DFT results

According to HSE06 with spin-orbit coupling, AuBi2La (P4/nmm, tetragonal) has an Eg (HSE06+SOC) of 0.00 eV, an E_inv (HSE06, negative for inverted bands) of -2.14 eV and a HSE06 topological band gap of 0.00 eV. At the DFT-HSE06 level, CdSb4Sn2Zn (I-4, tetragonal) shows a theoretical direct gap Eg^dir of 0.36 eV. At the Boltzmann transport at a constant relaxation time (r2SCAN's bands fitted to HSE06's, with spin-orbit coupling) level, Hf7Ni3S14 (P-3, trigonal) (temperature: 300, bands: hse06, doping: 20) shows a constant-relaxation-time thermoelectric power for 10²⁰ holes/cm³ at room temperature of 261 μV K⁻¹, a p-type conductivity mass at room temperature and a doping level of 10²⁰ cm⁻³ of 1.42 m0, a Fermi surface complexity factor at room temperature for a hole concentration of 10²⁰ cm⁻³ of 3.8, a (S²σ)_max for hole doping (CRTA, τ = 10 fs, T = 300 K) of 20.7 μW/(cm K²), a p-type PF_max (best axis, 300 K, τ = 10 fs) of 36.8 μW/(cm K²) and a p-type power factor anisotropy at room temperature (best-axis peak over worst-axis value at the same doping) of 2.8. At the BSE on r2SCAN level, F10Hf2K4O2 (C2/m, monoclinic) shows an O K-edge XLD of 17.99 Mb and a redshift of the first oxygen K-edge peak from the conduction band onset by the Bethe-Salpeter equation of 6.6 eV. At the TASK level, neodymium nitride (Fm-3m, cubic) (remark: 4f levels left out) shows a TASK-calculated energy separation between the lowest direct gap and the fundamental gap of 0.06 eV. According to DFT-r2SCAN, Fe5O9Ti (P3c1, trigonal) has a calculated density of 5.17 g cm⁻³, a ΔE vs. competing phases of 24 meV per atom, an atomization energy per atom of 5.54 eV per atom and a density of states at the Fermi level of 0.41 per eV per atom. According to PBEsol+U, FeMg4O5 (P2_1/m, monoclinic) has a high-frequency dielectric constant ε∞ of 3.52, a lowest optical phonon frequency of -52 cm⁻¹ and a highest zone-centre phonon wavenumber with the longitudinal-optical (LO) correction of 679 cm⁻¹. According to r2SCAN+rVV10, Se4SiZn2 (P-42m, tetragonal) has a ΔEf of -0.7 eV per atom. At the r2SCAN+rVV10 level, SbTe2 (C2/m, monoclinic) shows a magnetic moment of 0.0 μB/atom. At the Boltzmann equation in PET-OMat, on a structure that the potential relaxed and DFT didn't level, Cs3MnO3 (P2_1/c, monoclinic) (temperature: 300) shows a mean frequency-normalised phonon linewidth at room temperature from MLIP-based Boltzmann transport of 9.05 %. At the Boltzmann equation in PET-OMat, on a structure that the potential relaxed and DFT didn't level, BiMnO3 (C2/c) (temperature: 300) shows a Tr(κL)/3 at room temperature (BTE, ML interatomic potential) of 1.66 W/(m·K), a largest principal value of the lattice thermal conductivity tensor at room temperature (machine learning interatomic potential, phonon BTE) of 2.14 W/(m·K), a lowest directional lattice thermal conductivity at room temperature from the Boltzmann transport equation with a machine-learning interatomic potential of 1.36 W/(m·K), an anisotropy factor κ_lat(max)/κ_lat(min) at room temperature from the BTE with MLIP force constants of 1.57, an isotopically pure mean κL at room temperature (MLIP, BTE) of 1.66 W/(m·K) and a mean frequency-normalised phonon linewidth at room temperature from MLIP-based Boltzmann transport of 5.87 %. According to DFT-r2SCAN, GaOTi3 (Cmcm, orthorhombic) has a ΔEf of -1.5 eV per atom. At the a learned potential, harmonic, on a structure that the potential relaxed and DFT didn't level, osmium monoboride (P-6m2, hexagonal) shows a MLIP-predicted lowest ω_opt(Γ) (< 0 if imaginary) of 578 cm⁻¹, a highest zone-centre mode wavenumber from an ML force field neglecting LO/TO splitting of 582 cm⁻¹, a phonon ω_min over cell-doubling q (ML potential, < 0 if imaginary) of 128 cm⁻¹, a wavenumber of the largest imaginary mode from a machine-learned force field (written as negative, 0 if absent) of 0 cm⁻¹, a maximum phonon frequency (machine-learning potential) of 758 cm⁻¹ and a MLIP-predicted mean phonon wavenumber of 392 cm⁻¹. According to r2SCAN, with independent particles, GaMgY (P6_3/mmc, hexagonal) (gap: HSE06, wavelength: 365, period: 100, width: 30, height: 180) has a film refractive index at 365 nm of 2.85 and a 365 nm k value of the film of 2.63. According to DFT-r2SCAN, the (211) surface of PbLa2Se4 (I-42d) has a surface energy per unit area of 0.5 J/m2. At the DFT-HSE06 level, AsCuGaGeP3Si (P1, triclinic) shows a ΔEf of -0.3 eV per atom.